DFT results

Within r2SCAN+rVV10, P3121 BeF2 (10-10) grown on C2/m ZnV2O6 (001), fit 2 is found to have a W_sep of 1.12 J m⁻², a minimum distance across the interface d_min of 1.60 angstrom and an interface dipole of 1.74 eV.
I41/a CaWO4(112) on P61 In2Se3(10-10) was studied in r2SCAN+rVV10, where its W_sep equals 0.531 J m⁻², its minimum distance across the interface d_min equals 2.16 angstrom and its interface dipole equals -0.302 eV.
B2 Nb1 Ti1 (space group Amm2) was studied in r2SCAN meta-GGA, where its r²SCAN adhesion energy per unit area on magnesium (0001) equals 2.07 J m⁻² and its Wad/W_coh with Mg(0001) (r2SCAN) equals 1.69.
Within r2SCAN meta-GGA, C1 Lu1 Si1 Tc2 (space group Cmcm) is found to have a net magnetic moment μ of 0.00 μB per atom.
Within r2SCAN+rVV10, Pm-3m FeCo (110) grown on Pnma GdScO3 (001) (remark: this method failed a lab check: work of separation) is found to have a W_sep of 1.93 J m⁻².
Within r2SCAN+rVV10 with HSE06 band edges, P-3m1 HfSe2(0001) on R-3m Al4C3(0001), fit 2 is found to have a valence band offset ΔEv (positive if lower in Al4C3) of -0.285 eV and a conduction band offset ΔEc (positive if lower in Al4C3) of -1.43 eV.
Within r2SCAN+rVV10, P63/mmc Cr2AlC (0001) grown on F-43m ZnS (111)B, fit 2 is found to have a minimum distance across the interface d_min of 2.24 angstrom and an interface dipole of -0.547 eV.
Fm-3m VH2(111) on Fm-3m SrO(100) was studied in r2SCAN+rVV10, where its minimum distance across the interface d_min equals 2.00 angstrom and its interface dipole equals 2.80 eV.